Simulation summary

At the DFT (r2SCAN) level, monoclinic La1 Lu2 O6 Y1 (space group Pm) (+1% uniaxial strain along [100]) shows an effective mass of electrons of 0.64 mₑ.
According to revPBE, orthorhombic Hf1 S8 Zr3 (space group Pmm2) has an effective mass of electrons of 0.21 mₑ.